First-principles data

crystal & case & theory & minimum O(molecule)–Mo(surface) distance [Å] & shortest Mo_mol···Mo_surf contact [Å] & precursor Mo height relative to the top of the undisturbed layer (highest heavy atom) [Å] & total Bader charge of the adsorbed molecule [e] \\
\hline
Mo(110) (clean surface) & MoO2Cl2 adsorbed on a full inhibitor layer of trimethoxy(propyl)silane (bound by Si(nPr)(OMe)3 → SiC5H13O2* + CH2O* + ½ H2; 2.0 per nm²), less one molecule per cell,, 1.54 nm² periodic slab model & r2SCAN+rVV10 & 2.04 & 2.45 & -3.2 & -2.03 \\